crystal & space group & theory & result \\
\hline
Sr$_{4}$MgNb$_{3}$O$_{12}$ & Im$\bar{3}$m & r2SCAN meta-GGA & field gradient's asymmetry (Nb) 0.00; quadrupole coupling size (Nb) 88.9 MHz; highest NQR line (Nb) 14.8 MHz \\
Pd$_{2}$CuZn & P4/mmm & r2SCAN meta-GGA & plasma frequency 5.79 eV; rms Fermi velocity 9.92 ×10⁵ m/s; resistivity times mean free path 14.9 ×10⁻¹⁶ Ω m²; lowest plasma frequency 5.63 eV; highest plasma frequency 5.87 eV; resistivity times mean free path along best axis 14.3 ×10⁻¹⁶ Ω m² \\
disulfur dibromide (S$_{2}$Br$_{2}$) & Aea2 & r²SCAN+rVV10 & hole mass (along a) 0.81 m_e; hole mass (along c) 1.1 m_e; hole mass (along b) 17 m_e \\
W$_{2}$Rh$_{3}$Zn & P4/mmm & r2SCAN meta-GGA & states at Fermi level with spin-orbit coupling 0.49 per eV per atom; cohesive energy with spin-orbit coupling 5.68 eV/atom \\
BaAu$_{2}$InS$_{4}$ & I222 & r²SCAN+rVV10 & bulk modulus 45 GPa \\
InSb(P$_{2}$O$_{7}$)$_{2}$ & Pna2$_{1}$ & r2SCAN meta-GGA & electron density of states mass 1.0 m_e; effective density of conduction states at 300 K 2.5e+19 per cm³; distance to the next conduction band 0.10 eV; hole mass 15 m_e; hole density of states mass 9.2 m_e; effective density of valence states at 300 K 7e+20 per cm³ \\
IrAsP & P2$_{1}$/c & r2SCAN meta-GGA & nearest neighbours (As–P) 2.35 Å; nearest neighbours (Ir–P) 2.40 Å \\
cobalt digermanide (CoGe$_{2}$) & Pnnm & r2SCAN meta-GGA & reflectance (450 nm) 53 %; reflectance (550 nm) 52 %; reflectance (633 nm) 50 %; reflectance (650 nm) 49 % \\
aluminium tantalate (AlTaO$_{4}$) & Cmmm & r2SCAN meta-GGA & electron mass (along c) 0.44 m_e; electron mass (along b) 1.8 m_e; electron mass (along a) 3.4 m_e \\
AuIrF$_{6}$ & P$\bar{1}$ & r2SCAN meta-GGA & theoretical gap slope with log volume -1.15 eV; theoretical least direct gap slope with log volume -1.06 eV; log moment slope with log volume 0.02 \\
La$_{4}$Zr$_{3}$O$_{12}$ & P1 & r2SCAN meta-GGA & shear modulus 53.5 GPa; Young's modulus 138 GPa; Poisson ratio 0.29; density 6.07 g/cm³; hydrostatic bulk modulus 96.8 GPa; universal anisotropy index 1.4 \\
Cu$_{2}$Au$_{6}$Al & P4$_{2}$/mnm & r2SCAN meta-GGA & states at the Fermi level per eV per atom of its element (Cu 3d) 0.12; states at the Fermi level per eV per atom of its element (Au 5d) 0.088; states at the Fermi level per eV per atom of its element (Al 3p) 0.44 \\
ScNiIrZn & Pmmm & r2SCAN meta-GGA & shear modulus 70.0 GPa; Young's modulus 184 GPa; Poisson ratio 0.32; density 10.6 g/cm³; hydrostatic bulk modulus 168 GPa; universal anisotropy index 0.69 \\
Co$_{3}$(P$_{2}$O$_{7}$)$_{2}$ & P$\bar{1}$ & r²SCAN+U & Neel temperature 53 K; mean field temperature 105 K; Curie Weiss temperature -80 K; magnon bandwidth 18 meV; fastest magnon speed 1.4 km/s \\
RbPaOCl$_{4}$ & C2/m & r²SCAN+rVV10 & distance to the next valence band 0.01 eV \\
TlInGaBr3 & P21/m & r²SCAN+rVV10 & field gradient Vzz (Ga) 2.59 ×10²¹ V/m²; field gradient's asymmetry (Ga) 0.88; quadrupole coupling size (Ga) 10.7 MHz; highest NQR line (Ga) 6.01 MHz \\
C$_{11}$H$_{16}$N$_{4}$O$_{5}$ & P2$_{1}$ & r²SCAN+rVV10 & energy above hull 143 meV/atom; cohesive energy 4.74 eV/atom; density 1.50 g/cm³ \\
Cs$_{2}$Al$_{2}$Si$_{3}$S$_{10}$ & Fdd2 & r²SCAN+rVV10 & mean Bader charge (Cs) 0.85 e; mean Bader charge (Al) 2.34 e; mean Bader charge (Si) 2.70 e; mean Bader charge (S) -1.45 e \\
Fe$_{2}$Co$_{2}$Al$_{7}$ & C2/m & r2SCAN meta-GGA & states at the Fermi level per eV per atom of its element (Fe 3d) 0.35; states at the Fermi level per eV per atom of its element (Co 3d) 0.26; states at the Fermi level per eV per atom of its element (Al 3p) 0.10 \\
CaAg$_{2}$Zn & Pnma & r2SCAN meta-GGA & interband ε2 (3 eV) 5.0; interband ε2 (5 eV) 3.9 \\
CaAg$_{12}$ & I4/mmm & r2SCAN meta-GGA & width of hyperbolic range 0.00 eV; mean interband ε2 from 800 to 2500 nm 33 \\
Hf$_{3}$Pd$_{2}$Zn$_{3}$ & P$\bar{6}$2m & r2SCAN meta-GGA & mean Bader basin volume (Hf) 14.8 Å³; mean Bader basin volume (Pd) 21.4 Å³; mean Bader basin volume (Zn) 18.5 Å³ \\
PdCu3Au3 & R-3 & r2SCAN meta-GGA & resistivity times mean free path along worst axis 10.3 ×10⁻¹⁶ Ω m² \\
Sr$_{2}$In$_{7}$Ga & P$\bar{4}$m2 & r2SCAN meta-GGA & interband ε2 (3 eV) 15; interband ε2 (5 eV) 3.6 \\